Computed values

Formula & Space group & Method & Refractive index difference n$_{e}$ − n$_{o}$ \\
\hline
Mg3ZnSe4 & P-43m & DFT (PBEsol) & 0.000 \\
calcite-type cadmium(II) carbonate & - & DFT (PBEsol) & -0.256 \\
ordered K$_{2}$Se$_{0.25}$S$_{0.75}$ & #221 & DFT (PBEsol) & 0.000 \\
Cs$_{4}$HF$_{3}$ & #221 & DFT (PBEsol) & 0.000 \\
cadmium lead fluoride (CdPb$_{3}$F$_{8}$) & #221 & DFT (PBEsol) & 0.000 \\
barium lead selenide (BaPb$_{3}$Se$_{4}$) & #221 & DFT (PBE) & 0.000 \\